{"formula": "YNi6Ge6", "sg": "P6/mmm", "case": "(10-11) surface, 11.5 Å film", "xc": "PET-OMat-S (machine-learned potential)", "γ_surf [J m⁻²]": 1.1}
{"formula": "N5Sn2Ti3", "sg": "#12", "case": "(100) face, 20.0 Å thick", "xc": "r2SCAN meta-GGA", "remark": "doubtful: it includes the strain energy of another functional's geometry", "γ_surf [J m⁻²]": -1.7}
{"formula": "CuMgP", "sg": "#186", "case": "(11-20) face, 11.8 Å thick", "xc": "PET-MAD-S 1.6+D3(BJ) (machine-learned potential)", "remark": "doubtful: the cells may differ in a second way, such as a distortion that only some of them made, so their differences needn't come from the stated change", "γ_surf [J m⁻²]": 1.3}
{"formula": "CrZnZr2", "sg": "#123", "case": "(110) face, 4.6 Å thick", "xc": "BEEF-vdW", "remark": "doubtful: it includes the strain energy of another functional's geometry", "γ_surf [J m⁻²]": 1.7}
{"formula": "ordered Mg0.2Zn0.8O", "sg": "#71", "case": "(010) face, 4.3 Å thick", "xc": "LDA (VWN)", "remark": "doubtful: it includes the strain energy of another functional's geometry", "γ_surf [J m⁻²]": 1.0}
{"formula": "NbO5V", "sg": "#129", "case": "(100) face, 10.2 Å thick", "xc": "DFT (PBEsol)", "γ_surf [J m⁻²]": 0.7}
{"formula": "Ba6F2NO3", "sg": "#12", "case": "(010) face, 5.9 Å thick", "xc": "r2SCAN meta-GGA", "γ_surf [J m⁻²]": 0.5}
{"formula": "Ge2NbSc2Ti", "sg": "#115", "case": "(001) face, 14.6 Å thick", "xc": "DFT-LDA", "remark": "doubtful: it includes the strain energy of another functional's geometry", "γ_surf [J m⁻²]": 1.1}
{"formula": "Mg4NiO5", "sg": "#12", "case": "(100) face, 4.3 Å thick", "xc": "DFT (PBEsol)", "γ_surf [J m⁻²]": 3.1}
{"formula": "Cd2Hg2ZnS5", "sg": "I-4m2", "case": "(100) surface, 6.1 Å film", "xc": "DFT-LDA", "γ_surf [J m⁻²]": 0.6}
{"formula": "CsCuF3", "sg": "#127", "case": "(101) face, 8.4 Å thick", "xc": "HSE06 hybrid DFT", "γ_surf [J m⁻²]": 0.3}
{"formula": "CuGe2LaRh", "sg": "#119", "case": "(100) face, 8.4 Å thick", "xc": "PET-OMAD-S (machine-learned potential)", "γ_surf [J m⁻²]": 1.1}
{"formula": "LaLi2NaP2", "sg": "#164", "case": "(11-20) face, 8.6 Å thick", "xc": "HSE06 hybrid DFT", "γ_surf [J m⁻²]": 0.9}
{"formula": "Ta5Ru", "sg": "P4/mmm", "case": "(110) surface, 6.8 Å film", "xc": "HSEsol+SOC", "remark": "doubtful: it includes the strain energy of another functional's geometry", "γ_surf [J m⁻²]": 3.1}
{"formula": "Ir4Nb5Pd", "sg": "#123", "case": "(110) face, 8.0 Å thick", "xc": "DFT-LDA", "remark": "doubtful: it includes the strain energy of another functional's geometry", "γ_surf [J m⁻²]": 3.2}
{"formula": "Ir2Rh7", "sg": "#162", "case": "(11-20) face, 7.0 Å thick", "xc": "DFT-LDA", "remark": "doubtful: it includes the strain energy of another functional's geometry", "γ_surf [J m⁻²]": 3.2}
{"formula": "PtSi2Zr2", "sg": "#71", "case": "(100) face, 5.7 Å thick", "xc": "PET-MAD-S 1.6 (machine-learned potential)", "γ_surf [J m⁻²]": 2.4}
{"formula": "HgZn3STe3", "sg": "P3m1", "case": "(11-20) surface, 6.4 Å film", "xc": "HSE06 hybrid DFT", "remark": "doubtful: it includes the strain energy of another functional's geometry", "γ_surf [J m⁻²]": 0.1}
{"formula": "Ga2Mn2Sn", "sg": "#164", "case": "(10-10) face, 11.3 Å thick", "xc": "PET-OMat-S (machine-learned potential)", "γ_surf [J m⁻²]": 1.1}
{"formula": "CdAlAsSe", "sg": "R3m", "case": "(11-20) surface, 4.1 Å film", "xc": "PBEsol+D3", "remark": "doubtful: it includes the strain energy of another functional's geometry", "γ_surf [J m⁻²]": 0.7}
{"formula": "Ag2GeTe3", "sg": "Cmc21", "case": "(010) surface, 3.8 Å film", "xc": "r²SCAN+D3(BJ)-ATM", "γ_surf [J m⁻²]": 0.3}
{"formula": "iron diboride (FeB2)", "sg": "#194", "case": "(10-10) face, 9.6 Å thick", "xc": "r2SCAN meta-GGA", "remark": "doubtful", "γ_surf [J m⁻²]": 2.1}
{"formula": "N3RhSr3", "sg": "#176", "case": "(0001) face, 7.9 Å thick", "xc": "DFT (PBEsol)", "γ_surf [J m⁻²]": 0.7}
{"formula": "CoS4Ti2", "sg": "#12", "case": "(010) face, 6.6 Å thick", "xc": "DFT (PBEsol)", "γ_surf [J m⁻²]": 1.0}